{"compound": "gaseous MgCp(OSiMe3)", "system": "name: (cyclopentadienyl)(trimethylsiloxo)magnesium", "method": "ωB97M-V//ωB97X-D3(BJ)", "C 2p share of the orbital emptied by vertical ionization [%]": 94, "root-mean-square radius of the orbital emptied by vertical ionization [Å]": 2.0}